First-principles data

At the PBEsol on HSE06 geometries level, a pair made of Al-site Ca and Al-site Zn in 2H-aluminium nitride (charge -1, spin 1/2, about Cs symmetry, nucleus: Ca with 5 N at 2.18 to 2.89 Å, part of the defect, 2.19 Å from the atom with the most spin) shows a ⁴³Ca quadrupolar coupling constant C<sub>Q</sub> of -1.80 MHz and a Voronoi atomic spin population ρ of 0.039 electrons.
According to DD-PBE0 on HSE06 geometries, a pair made of Hf-site Ca and Hf-site W in monoclinic hafnium(IV) oxide (charge -2, spin 1, about C1 symmetry, nucleus: Ca with 7 O at 2.20 to 2.42 Å, part of the defect, 3.29 Å from the atom with the most spin) has a ⁴³Ca quadrupolar coupling constant C<sub>Q</sub> of -1.87 MHz and a Voronoi atomic spin population ρ of 0.001 electrons.
At the DD-PBE0 on HSE06 geometries level, a pair made of Al-site Ca and Al-site Zr in α-aluminum(III) oxide (charge -1, spin 1/2, about C3 symmetry, nucleus: Ca with 6 O at 2.09 to 2.29 Å, part of the defect, 2.84 Å from the atom with the most spin) shows a ⁴³Ca quadrupolar coupling constant C<sub>Q</sub> of -4.46 MHz and a Voronoi atomic spin population ρ of 0.044 electrons.